{"formula": "ScNiSi", "sg": "P-6m2, No. 187", "xc": "r2SCAN", "magnetization M [Bohr magnetons per atom]": 0.00}
{"formula": "BaSrTh2O6", "sg": "P2_1/m, No. 11", "xc": "r2SCAN", "magnetization M [Bohr magnetons per atom]": 0.00}
{"formula": "Ba3SrCuO5", "sg": "Pmmn, No. 59", "xc": "r2SCAN", "magnetization M [Bohr magnetons per atom]": 0.00}
{"formula": "MgZn(OH)4", "sg": "Pm, No. 6", "xc": "r²SCAN+D3", "magnetization M [Bohr magnetons per atom]": 0.00}